Calculated properties

| Compound | Case | Functional | Remark | Result |
|---|---|---|---|---|
| amorphous In-Zn oxide (In:Zn = 5:1) | In atom (bonded to 6 O; 2.56 Å from the defect) at an O vacancy holding two H (charge +2; as one H on metal and a hydroxyl; the missing O was bonded to 3 In; nearest metals In at 2.1 Å, In at 2.1 Å, In at 2.3 Å, In at 3.4 Å and In at 3.6 Å) | HSE06 on r²SCAN geometries | such values missed their lab check, which had only other elements; a learned potential made the glass; includes a lasting rearrangement of the glass | quadrupole coupling C_Q of ¹¹⁵In -117 MHz |
| amorphous InGaZnO_x (In/Ga/Zn molar ratio 1/3/2) | O atom (bonded to 1 In, 1 Ga and 2 Zn; 3.79 Å from the defect) at an O vacancy holding two H (charge +2; as one H on metal and a hydroxyl; the missing O was bonded to 1 Ga and 3 Zn; nearest metals Ga at 1.7 Å, Zn at 2.1 Å, Zn at 2.2 Å, Zn at 2.7 Å and Ga at 3.0 Å) | r2SCAN meta-GGA | such values missed their lab check; a learned potential made the glass; includes a lasting rearrangement of the glass | quadrupole coupling C_Q of ¹⁷O -1.53 MHz; field-gradient asymmetry η 0.69 |
| bare Cu(111) substrate | ordered monolayer of the amine C6H7N (R-NH2 → RNH2*, R = phenyl), 3.64 molecules/nm², 1 per cell | rev-vdW-DF2 | this kind of calculation missed its lab check | monolayer thickness (from the uncoated surface's top atom to the molecules', not counting H) 5.4 Å |
| structurally rearranged fluorine-bearing amorphous HfO2 with 0.8 oxygen atoms per square nanometer each replaced by 2 F | 1.20 nm² slab cell | r²SCAN+rVV10 | one patch of a glass that a learned potential made | highest occupied level of the slab's upper half (relative to vacuum) -7.41 eV; lowest unoccupied level of the slab's upper half (relative to vacuum) -3.14 eV |
| elementary step ScI3* + AlI2* → AlI3* + ScI2* on Al/Sc-terminated Al3Sc(111) | - | RPBE//rev-vdW-DF2 | this method puts whole depositions too far uphill | reaction energy (each species adsorbed separately) 0.68 eV |
| densified amorphous SiO2 | one triplet O2 molecule, at one cell's lowest site, centred 2.57 Å from the nearest atom of the undisturbed glass, closest contact O to O 2.79 Å | r²SCAN on r²SCAN+rVV10 geometries | not checked against measurements; the glass is a bond-switching model; the search can miss sites where the gas takes an electron or reacts | solution energy (from the free gas, negative if bound) 0.13 eV |
| aqueous reaction of water with the SiO2 model cluster SiF3-OSiH3 that breaks the Si–O bond | associative pathway in pure water, 3 extra explicit H2O | PBE0-D3(BJ)/SMD//B3LYP-D4 | this method missed its lab check; in ωB97M-V/SMD it lies below a neighboring minimum, so is no barrier from that side | Gibbs energy of the second transition state relative to the separated reactants (H transfer, 25 °C) 7.0 kJ/mol |
| Cl-covered Si(100) at 13.5 Cl atoms/nm², starting from the clean p(2×2) buckled-dimer surface | 1.18 nm² slab cell | HSE06//r²SCAN+rVV10 | a rebuilt layer, which a real surface needn't reach; r2SCAN+rVV10 missed its lab check on level shifts | shift of the vacuum level from the unmodified surface (against the potential deep in the slab) 0.80 eV |
| F-transfer step from adsorbed IrF5 to the Ir(211) surface, IrF5* → IrF4* + F* | - | rev-vdW-DF2 | this method puts whole depositions too far uphill | reaction energy (each species adsorbed separately) -0.74 eV |
| reaction Ru(chd)(CO)3* → Ru(chd)(CO)2* + CO* on Ru/Si-terminated CsCl-type RuSi(110) | chd: 1,3-cyclohexadiene | r²SCAN+rVV10//rev-vdW-DF2 | this method puts whole depositions too far uphill | reaction energy (each species adsorbed separately) -2.53 eV |
| bare NiSi(010), in the setting Pnma, whose b is the shortest axis | reaction MoCl5 → MoCl4* + Cl* at a full inhibitor layer of (dimethylamino)trimethylsilane (bound by SiMe3(NMe2) → SiC5H14N* + ½ H2; 0.9 per nm²), 1.13 nm² cell, gas at 10 Pa | transition-state theory on rev-vdW-DF2//r²SCAN+rVV10 | not checked against measurements; an unconfirmed saddle; the slab has a lower form; with estimated vibrations | log10 of the reaction probability per collision (400 °C) 0.0 |
| gas-phase dissociative ionization e⁻ + Rh(MeCp)(C2H4) → Rh(C2H4)⁺ + MeCp + 2 e⁻ | - | PBE0-D3(BJ)//ωB97X-D3(BJ) | not checked against measurements | thermochemical threshold energy at 0 K 10.24 eV |
| gas-phase reaction between SiH3N(CH3)2 and CH3 yielding SiH3N(CH2)(CH3) and CH4 by abstraction | - | PBE0-D3(BJ)//ωB97X-D3(BJ) | - | reaction enthalpy at 298 K -57.4 kJ/mol |
| GaP | oxygen atom occupying a phosphorus lattice site (OP), total spin moment of 0 μB in the +1 charge state and 1 μB in the 0 charge state | r2SCAN meta-GGA | this level is far from its measurements; such values missed their lab check | emission width at 0 K (electron capture at charge +1) 0.13 eV; emission width at 0 K (hole capture at charge 0) 0.20 eV |
| gaseous Al(OiPr)3 | - | PBE0-D3(BJ) | - | dipole moment 0.01 D; HOMO energy -7.80 eV; calculated HOMO-LUMO gap 7.45 eV; zero-point energy 777.9 kJ/mol; standard entropy at 298 K 552 J/(mol K); harmonic wavenumber of the strongest infrared band 1210 cm-1 |
| clean Mo(110) vs. a-Si3N4, σ(NH2) = 4.3 nm⁻², σ(NH) = 4.3 nm⁻² | initial uptake of MoCl5 after the inhibitor pinacolborane (100 Pa; a full layer wherever it stays), precursor gas at 10 Pa | transition-state theory on rev-vdW-DF2//r²SCAN+rVV10 (no better than guessing on published processes) | this method missed its lab check on sticking probabilities; first steps on ideal surfaces, not a film's selectivity; one patch of a glass that a learned potential made; the slab has a lower form; this approach missed its lab check on selectivity; uptake on Mo(110) is rough; uptake on Si3N4 is rough | log10 of the uptake rate on Mo(110) over that on Si3N4 (400 °C) 0.9 |
| monoclinic (P21/c) ZrO2 with Lu on 12.5% of the cation sites and compensating vacancies on 3.12% of the O sites | stress-free, one quasi-random Zr28Lu4O62 cell | r2SCAN meta-GGA | not checked against measurements | shortest edge of the pseudocubic cell 5.188 Å; middle edge of the pseudocubic cell 5.241 Å; longest edge of the pseudocubic cell 5.333 Å |
| Ni_Mo in free-standing monolayer 2H-MoTe2 | - | HSE06 hybrid DFT | such sites, shapes and spins missed their lab check | distance from the Ni atom to its nearest neighbour, Te (charge +2) 2.55 Å; Bader charge of the Ni atom (charge +2) -0.04 e; distance from the Ni atom to its nearest neighbour, Te (charge +1) 2.58 Å; Bader charge of the Ni atom (charge +1) 0.00 e; distance from the Ni atom to its nearest neighbour, Te (charge 0) 2.55 Å; Bader charge of the Ni atom (charge 0) -0.01 e |
| the reaction 31 Ni(CH2CHCH2)Cp(g) + 6 Si2Cl6(g) + 18 H2(g) → Ni31Si12(s) + 31 CpH(g) + 31 CH2CCH2(g) + 36 HCl(g) | - | optB88-vdW//rev-vdW-DF2 | this method missed its lab check, putting depositions too far uphill | electronic reaction energy 34.50 eV; reaction free energy with each gas at 1 bar (200 °C) -1.86 eV; reaction free energy with each gas at 1 bar (300 °C) -8.83 eV; reaction free energy with each gas at 1 bar (400 °C) -15.64 eV |
| clean RuAl(110) surface | O atom (in OH; bonded to H, and to Al and 2 Ru of the surface; one of 2 alike) of reacted H2O2 (split into 2 × OH (on Al and Ru)), adsorption density 1.00 nm⁻² | PBEsol ΔSCF on r²SCAN+rVV10 geometries | not checked against measurements; other products may be lower | core-level O 1s binding-energy shift (relative to O bonded to H and O in gaseous H2O2, after adding the adsorbate-free surface's work function) -3.80 eV |
| wet-etch step in which liquid water breaks the Si-C bond of Si(OH)3-CH2SiH3 (cluster model for SiC or SiCO) | 2 further explicit waters, in pure water, a second alternative to the lowest path found, dissociative path | PBE0-D3(BJ)/SMD//B3LYP-D4 | this method missed its lab check | Gibbs energy barrier at 25 °C (largest rise from the reactants or any minimum reached first) 195.1 kJ/mol |
| adlayer of cod on Al/Ir-terminated IrAl(110) | 1.79 nm² cell, cod: 1,5-cyclooctadiene | r²SCAN+rVV10//rev-vdW-DF2 | not checked against measurements; a forced packing, past saturation | mean adsorption energy per adsorbate (negative if bound) (3.9 per nm²) -0.92 eV; mean adsorption energy per adsorbate (negative if bound) (4.5 per nm²) 0.09 eV |
| amorphous Al2O3 with 7.2 OH/nm² | chlorotrimethylsilane adsorbed, in-plane cell area 1.11 nm² | transition-state theory on optB88-vdW//r²SCAN+rVV10 | not checked against measurements; one patch of a glass that a learned potential made; the slab has a lower form | Arrhenius activation energy of molecular desorption (250 °C) 0.74 eV; log10 of the rate constant of molecular desorption in s⁻¹ (150 °C) 7.6; log10 of the rate constant of molecular desorption in s⁻¹ (250 °C) 9.3; log10 of the rate constant of molecular desorption in s⁻¹ (350 °C) 10.5; log10 of the rate constant of molecular desorption in s⁻¹ (450 °C) 11.2 |
| low-density amorphous InGaZnO4 (5.24 g/cm³) | Zn atom (bonded to 3 O; 3.35 Å from the defect) at interstitial H (charge +1; as a hydroxyl; nearest metals In at 2.6 Å, Zn at 2.7 Å, Zn at 2.7 Å, Zn at 2.7 Å and Ga at 3.3 Å) | r2SCAN meta-GGA | not checked against measurements; a learned potential made the glass; without the cell's charged background, about 0.2 eV higher per unit of positive charge; with the core hole its sign may differ | initial-state Zn 1s binding-energy shift (relative to its element's mean in the defect-free film) 0.95 eV; initial-state Zn 1s binding-energy shift (relative to the same atom without the defect) 0.16 eV |